Crystal & System & Functional & Remark & Shortest bond length W-W [Å] & Longest bond length W-W [Å] & Bond length W-W (to the adsorbate) [Å] & Bond length W-Cl (to the adsorbate) [Å] \\
\hline
adsorbate-free W (110) facet & surface W atom (bonded to 10 W, and to W and Cl of the adsorbate; 0.1 Å above the adsorbate-free surface's top heavy atom; one of 4 alike) beside the adsorbed product of the step WCl4* → WCl3* + Cl* (earlier: WCl5 dissociates at its bond to Cl), adsorbed at an areal density of 0.88/nm² & r²SCAN+rVV10 & the product may have lower forms & 2.74 & 3.21 & 2.56 & 2.63 \\